When YCuOS in Pmm2 is calculated with AM05+U, the volume is 17 Å³ per atom.

When LiNaS2 in P3m1 ((0001)-plane biaxial strain: +1%) is calculated with PBE, the volume is 20 Å³ per atom.

We ran HSE06@PBE on Zn2CdMgO4 in Pmm2 and found that its calculated band gap is 2.4 eV.

When GeSi2 in P-3m1 ((0001)-plane biaxial strain: +1%) is calculated with PBEsol, the hole mass (harmonic mean over directions) is 0.215 m_e, the energy relative to the unstrained cell is 2.523 meV/atom and the mean in-plane stress, positive in tension is 1.973 GPa.

When LiHf2 in I4/mmm is calculated with PBEsol, the density of states within about 0.2 eV of the Fermi level is 0.553 states/eV per atom, the mean Fermi velocity is 4.232 10⁵ m/s, the shear modulus (Hill average) is 30.40 GPa, the Young's modulus (Hill average) is 75.13 GPa, the elastic constant C11 is 149.0 GPa and the elastic constant C12 is 18.16 GPa.

We ran PBE on RbFeTe2 in C2/c (+1.5% biaxial strain in the (100) plane, other dimensions held) (remark: doubtful) and found that its mean electron effective mass is 2.41 electron masses.

We ran LDA on Ge2Si in Pmn21 (-1.5% uniaxial strain along [001]) and found that its volume is 21 Å³ per atom.

We ran PBE on AuNi4Co2Fe in Pmm2 and found that its density of states within about 0.2 eV of the Fermi level is 1.002 states/eV per atom, its spin polarisation near the Fermi level is -68.63 % and its largest spin moment on one atom is 2.719 μB.

We ran rev-vdW-DF2 on AsCoO2S in Pmm2 (at 4.5 GPa) and found that its lattice constant a is 3.388 Å, its lattice constant b is 4.108 Å, its lattice constant c is 4.682 Å, its density is 5.044 g/cm³, its mean distance to the nearest neighbour is 1.973 Å and its mean distance from the As site to its 8 nearest neighbours is 2.565 Å.

When MoVS2 in P-3m1 is calculated with PBEsol, the density of states within about 0.2 eV of the Fermi level is 0.744 states/eV per atom and the mean Fermi velocity is 4.398 10⁵ m/s.

We ran MACE-MPA-0 (machine-learned potential) on CdTl2Se2O6 in R-3m and found that its shear modulus (Hill average) is 13.33 GPa, its Young's modulus (Hill average) is 36.66 GPa, its elastic constant C11 is 83.46 GPa, its elastic constant C12 is 46.39 GPa, its elastic constant C13 is 30.93 GPa and its elastic constant C33 is 64.22 GPa.

We ran PBEsol on Al3TaHfC4 in P-6m2 (uniaxial strain ∥ [1-100]: +1.6%, transverse dimensions constant) and found that its density of states within about 0.4 eV of the Fermi level is 0.135 states/eV per atom, its energy relative to the unstrained cell is 3.648 meV/atom and its uniaxial stress, positive in tension is 6.517 GPa.